{"compound": "bare Ru(0001)", "system": "reaction HfCpCl3 → Hf(C5H5)Cl2* + Cl* (HfCpCl3 = trichloro(cyclopentadienyl)hafnium) at a full inhibitor layer of acetylacetone (enol) (bound by Hacac → C5H7O2* + ½ H2; 2.5 per nm²), 1.57 nm² cell", "method": "r2SCAN+rVV10", "remark": "not checked against measurements; the inhibitors move aside, over an unknown barrier; the top may be a constrained point on the way into the layer", "TS energy relative to separated reactants [eV]": 0.40, "inhibitor-induced shift in transition-state energy (inhibited minus uninhibited surface, each at its best site) [eV]": 3.29}
{"compound": "(0001) surface of β-Si3N4 with 6.0 OH and 6.0 NH groups per square nanometre", "system": "reaction Ru(tmm)(CO)3 → Ru(tmm)(CO)2* + CO (Ru(tmm)(CO)3 = tricarbonyl(trimethylenemethane)ruthenium) at a full inhibitor layer of (dimethylamino)trimethylsilane (bound by SiMe3(NMe2) + H* → SiC3H9* + C2H7N; 2.0 per nm²), less one molecule per cell,, 1.50 nm² of surface per supercell", "method": "r2SCAN+rVV10", "remark": "not checked against measurements; an unconfirmed saddle; the slab has a lower form", "TS energy relative to separated reactants [eV]": 1.01, "transition-state energy relative to the adsorbed state [eV]": 1.71, "inhibitor-induced shift in transition-state energy (inhibited minus uninhibited surface, each at its best site) [eV]": -0.13}
{"compound": "hydrogenated a-SiCN containing 21 atom % H (Si46N32C26H28 supercell)", "system": "reaction Si-C + NH3 → Si-NH2 + H-C of one molecule with one Si-C bond, for cleavage of one typical Si–C bond of length 1.91 Å, Si center bound to 2 N and 2 C, departing C bound to 4 Si, angles at C of 98°, 118° and 137° to the bond", "method": "rev-vdW-DF2 on r2SCAN+rVV10 geometries", "remark": "barely checked against measurements; the glass is a bond-switching model; this glass's gap and easiest reactions may be those of defects; probably about 0.2 eV too low, to judge by coupled cluster on molecules", "TS energy (relative to the isolated molecule and bare glass) [eV]": 2.42, "activation energy relative to the molecule's lowest-energy state next to the bond [eV]": 2.89}
{"compound": "clean Mo(110)", "system": "reaction MoO2(acac)2 → MoO2(acac)2* (between the inhibitors; MoO2(acac)2 = bis(acetylacetonato)dioxomolybdenum) at a full inhibitor layer of bis(dimethylamino)dimethylsilane (bound by SiMe2(NMe2)2 → SiC6H17N2* + ½ H2; 2.0 per nm²), 1.54 nm² of surface per supercell", "method": "r2SCAN+rVV10", "remark": "not checked against measurements; the inhibitors move aside, over an unknown barrier; the top may be a constrained point on the way into the layer", "TS energy relative to separated reactants [eV]": -0.10}
{"compound": "TiN (100), bare", "system": "reaction Ru(chd)(CO)3 → Ru(chd)(CO)2* + CO* (Ru(chd)(CO)3 = tricarbonyl(1,3-cyclohexadiene)ruthenium) at a full inhibitor layer of acetic acid (bound by AcOH → C2H3O2* + ½ H2; 5.6 per nm²), 1.78 nm² of surface per supercell", "method": "rev-vdW-DF2//r2SCAN+rVV10", "remark": "not checked against measurements; from a constrained structure, not a true saddle", "TS energy relative to separated reactants [eV]": 3.54, "inhibitor-induced shift in transition-state energy (inhibited minus uninhibited surface, each at its best site) [eV]": 4.00}
{"compound": "amorphous SiO2 with 4.1 OH per nm²", "system": "reaction O-H* + Si(nBu)(OH)3 → O-Si(nBu)(OH)2* + H2O (Si(nBu)(OH)3 = butyltrihydroxysilane), 1.45 nm² cell", "method": "ωB97M-V//r2SCAN+rVV10 with a CCSD(T) cluster correction", "remark": "r2SCAN+rVV10 missed its lab check on barriers; one patch of a glass that a learned potential made; the slab has a lower form", "TS energy relative to separated reactants [eV]": -0.01}
{"compound": "Al2O3 (amorphous)", "system": "reaction Al-O + H2 → Al-H + H-O of one molecule with one Al-O bond, lowest identified by screening such bonds", "method": "rev-vdW-DF2 on r2SCAN+rVV10 geometries", "remark": "barely checked against measurements; a learned potential made the glass; probably about 0.2 eV too low, to judge by coupled cluster on molecules; the search is unsure in glasses with a metal; includes a lasting rearrangement of the glass", "TS energy (relative to the isolated molecule and bare glass) [eV]": 0.59}
{"compound": "clean Pt(111)", "system": "reaction Ru(dmbd)(CO)3 → Ru(dmbd)(CO)2* + CO* (Ru(dmbd)(CO)3 = tricarbonyl(2,3-dimethylbutadiene)ruthenium), 1.07 nm² of surface per supercell", "method": "rev-vdW-DF2//r2SCAN+rVV10", "remark": "r2SCAN+rVV10 missed its lab check on barriers; its electronic state is in doubt", "TS energy relative to separated reactants [eV]": -2.27}
{"compound": "disordered RuO2 layer on Ru(0001), with 3.8 OH per nm² (a model of ruthenium's native oxide)", "system": "reaction MoF6 → MoF5* + F*, 1.57 nm² cell", "method": "r2SCAN+rVV10", "remark": "this method missed its lab check on barriers; a lower path may exist; a structure isn't fully relaxed; one patch of a glass that a learned potential made; the saddle may be that of another motion", "TS energy relative to separated reactants [eV]": -0.85}
{"compound": "Y2Si2O7 (amorphous)", "system": "reaction Si-O + H2O → Si-OH + H-O of one molecule with one Si-O bond, at a 1.66 Å scissile bond chosen as representative, where the attacked silicon has 4 O ligands and the leaving oxygen binds 1 Si and 2 Y at 99° and 126° to the bond", "method": "r2SCAN+rVV10", "remark": "barely checked against measurements; a learned potential made the glass; other bonds change too; probably about 0.2 eV too low, to judge by coupled cluster on molecules; the search is unsure in glasses with a metal; a higher saddle may lie on the way", "TS energy (relative to the isolated molecule and bare glass) [eV]": 1.18}
{"compound": "native copper oxide modeled as Cu2O(100) with 5.6 bridging OH nm⁻²", "system": "reaction [C2H3O2]* + MoCl5 → Cl* + [C2H3O2]MoCl4* at a full inhibitor layer of acetic acid (bound by AcOH + OH* → C2H3O2* + H2O; 5.6 per nm²), 1.43 nm² of surface per supercell", "method": "r2SCAN+rVV10", "remark": "not checked against measurements; its electronic state is in doubt; the top may be a constrained point on the way into the layer", "TS energy relative to separated reactants [eV]": -0.64}
{"compound": "clean W(110)", "system": "reaction HfCp2Cl2 → Hf(C5H5)2Cl* + Cl* (HfCp2Cl2 = dichlorobis(cyclopentadienyl)hafnium) at a full inhibitor layer of (dimethylamino)trimethylsilane (bound by SiMe3(NMe2) → SiC5H14N* + ½ H2; 2.0 per nm²), 1.48 nm² of surface per supercell", "method": "r2SCAN+rVV10", "remark": "not checked against measurements; its electronic state is in doubt; the inhibitors move aside, over an unknown barrier", "TS energy relative to separated reactants [eV]": 0.63, "transition-state energy relative to the adsorbed state [eV]": 1.20}
{"compound": "W native oxide, modeled as a-WO3 with 4.1 OH/nm²", "system": "reaction O-H* + MoCl5 → O-MoCl4* + HCl at a full inhibitor layer of (dimethylamino)trimethylsilane (bound by SiMe3(NMe2) + H* → SiC3H9* + C2H7N; 2.7 per nm²), 1.46 nm² of surface per supercell", "method": "rev-vdW-DF2//r2SCAN+rVV10", "remark": "not checked against measurements; from a constrained structure, not a true saddle; may be too low, as electrons probably enter the slab's coarsely sampled conduction band; one patch of a glass that a learned potential made; the true top may be higher", "TS energy relative to separated reactants [eV]": 2.01, "transition-state energy relative to the adsorbed state [eV]": 2.45, "inhibitor-induced shift in transition-state energy (inhibited minus uninhibited surface, each at its best site) [eV]": 2.11}
{"compound": "clean Cu(111)", "system": "reaction RuCp2 → C10H9Ru* + H* (by C-H scission; RuCp2 = bis(cyclopentadienyl)ruthenium) at a full inhibitor layer of aniline (bound by aniline → C6H6N* + ½ H2; 5.4 per nm²), less one molecule per cell,, 1.48 nm² of surface per supercell", "method": "r2SCAN+rVV10", "remark": "not checked against measurements; a higher saddle may lie on the way", "TS energy relative to separated reactants [eV]": 2.77, "transition-state energy relative to the adsorbed state [eV]": 3.38, "inhibitor-induced shift in transition-state energy (inhibited minus uninhibited surface, each at its best site) [eV]": 2.55}
{"compound": "amorphous HfO2 with 6.7 OH per nm²", "system": "reaction O-H* + Hf(NMe2)4 → O-Hf(NMe2)3* + HNMe2 (Hf(NMe2)4 = tetrakis(dimethylamido)hafnium) at a full inhibitor layer of 2,2,6,6-tetramethyl-3,5-heptanedione (enol) (bound by Hthd + OH* → C11H19O2* + H2O; 1.7 per nm²), 1.19 nm² cell", "method": "ωB97M-V//r2SCAN+rVV10", "remark": "not checked against measurements; a surface atom is drawn up, over an unknown barrier; an unconfirmed saddle; one patch of a glass that a learned potential made", "TS energy relative to separated reactants [eV]": 1.02, "transition-state energy relative to the adsorbed state [eV]": 1.78, "inhibitor-induced shift in transition-state energy (inhibited minus uninhibited surface, each at its best site) [eV]": 3.15}
{"compound": "amorphous Ta2O5 with 4.7 OH/nm²", "system": "reaction O-[C3H9Si]* + HfCl4 → O-HfCl3* + [C3H9Si]Cl at a full inhibitor layer of (dimethylamino)trimethylsilane (bound by SiMe3(NMe2) + H* → SiC3H9* + C2H7N; 3.9 per nm²), 1.27 nm² of surface per supercell", "method": "r2SCAN+rVV10", "remark": "not checked against measurements; a higher saddle may lie on the way; one patch of a glass that a learned potential made; the slab has a lower form", "TS energy relative to separated reactants [eV]": 2.09, "transition-state energy relative to the adsorbed state [eV]": 2.50}
{"compound": "clean Co(0001)", "system": "reaction C6H17N2Si* + H2 → SiMe2(NMe2)2 + H* at a full inhibitor layer of bis(dimethylamino)dimethylsilane (bound by SiMe2(NMe2)2 → SiC6H17N2* + ½ H2; 0.7 per nm²), 1.47 nm² of surface per supercell", "method": "RPBE//r2SCAN+rVV10", "remark": "r2SCAN+rVV10 missed its lab check on layers' densities and losses; a higher saddle may lie on the way", "TS energy relative to separated reactants [eV]": 0.24}
{"compound": "amorphous SiOCN with 11% H (modelled as Si40O40N18C10H14)", "system": "reaction Si-N + H2O → Si-OH + H-N of one molecule with one Si-N bond, at one 1.73 Å bond picked as typical, with the attacked Si bonded to 2 O, 1 N and 1 C, and the leaving N to 3 Si at angles of 116° and 118° to the bond", "method": "r2SCAN on r2SCAN+rVV10 geometries", "remark": "barely checked against measurements; the glass is a bond-switching model; probably about 0.2 eV too low, to judge by coupled cluster on molecules; the attacked bond doesn't fully break; a higher saddle may lie on the way", "TS energy (relative to the isolated molecule and bare glass) [eV]": 1.73, "activation energy relative to the molecule's lowest-energy state next to the bond [eV]": 2.15}
{"compound": "BSG (Si30B8O72, B:Si = 4:15)", "system": "reaction B-O + HF → B-F + H-O of one molecule with one B-O bond, attack on B with 3 O ligands, at one bond of length 1.37 Å selected for a low TS, leaving O attached to 1 B and 1 Si at 125° relative to the bond", "method": "PBE0-D3(BJ) on r2SCAN+rVV10 geometries", "remark": "barely checked against measurements; the glass is a bond-switching model; probably about 0.2 eV too low, to judge by coupled cluster on molecules; the attacked bond doesn't fully break", "TS energy (relative to the isolated molecule and bare glass) [eV]": 0.54, "activation energy relative to the molecule's lowest-energy state next to the bond [eV]": 0.93}
{"compound": "hydroxylated w-ZnO(0001) with 5.6 bridging OH nm⁻²", "system": "reaction HfCl4 → HfCl3* + Cl*, 1.08 nm² of surface per supercell", "method": "ωB97M-V//r2SCAN+rVV10", "remark": "r2SCAN+rVV10 missed its lab check on barriers; the polar slab has an unscreened field", "TS energy relative to separated reactants [eV]": -3.50}
{"compound": "hydrogenated amorphous silicon carbonitride (SiCN:H) with 39% H (modelled as Si36N22C28H54)", "system": "reaction Si-CH3 + HBr → Si-Br + CH4 of one molecule with one Si-CH3 bond, at one 1.87 Å bond picked as typical, with the attacked Si bonded to 1 H and 3 C, and the leaving C to 3 H and 1 Si at angles of 105°, 113° and 114° to the bond", "method": "r2SCAN on r2SCAN+rVV10 geometries", "remark": "barely checked against measurements; the glass is a bond-switching model; probably about 0.2 eV too low, to judge by coupled cluster on molecules; a higher saddle may lie on the way", "TS energy (relative to the isolated molecule and bare glass) [eV]": 1.27, "activation energy relative to the molecule's lowest-energy state next to the bond [eV]": 1.11}
{"compound": "amorphous InGaZnO4 with 6.9 OH/nm²", "system": "reaction O-H* + HfCl4 → O-HfCl3* + HCl at a full inhibitor layer of (dimethylamino)trimethylsilane (bound by SiMe3(NMe2) + H* → SiC3H9* + C2H7N; 3.4 per nm²), 1.16 nm² of surface per supercell", "method": "rev-vdW-DF2//r2SCAN+rVV10", "remark": "not checked against measurements; from a constrained structure, not a true saddle; one patch of a glass that a learned potential made; the slab has a lower form; the true top may be higher", "TS energy relative to separated reactants [eV]": 1.43, "transition-state energy relative to the adsorbed state [eV]": 1.75, "inhibitor-induced shift in transition-state energy (inhibited minus uninhibited surface, each at its best site) [eV]": 2.87}
{"compound": "Si44N62H26 model of a-SiN:H with 20% hydrogen content", "system": "reaction Si-H + H2 → Si-H + H2 of one molecule with one Si-H bond, arithmetic mean across 3 typical bonds", "method": "r2SCAN on r2SCAN+rVV10 geometries", "remark": "barely checked against measurements; the glass is a bond-switching model; probably about 0.2 eV too low, to judge by coupled cluster on molecules; at some sites a higher saddle may lie on the way", "TS energy (relative to the isolated molecule and bare glass) [eV]": 2.72, "activation energy relative to the molecule's lowest-energy state next to the bond [eV]": 2.46}
{"compound": "MgSiO3 (amorphous)", "system": "reaction Si-O + HF → Si-F + H-O of one molecule with one Si-O bond, at a 1.62 Å scissile bond chosen as representative, where the attacked silicon has 4 O ligands and the leaving oxygen binds 1 Si and 2 Mg at 98° and 130° to the bond", "method": "r2SCAN on r2SCAN+rVV10 geometries", "remark": "barely checked against measurements; a learned potential made the glass; other bonds change too; probably about 0.2 eV too low, to judge by coupled cluster on molecules; the search is unsure in glasses with a metal; the highest of 2 saddles", "TS energy (relative to the isolated molecule and bare glass) [eV]": 1.53}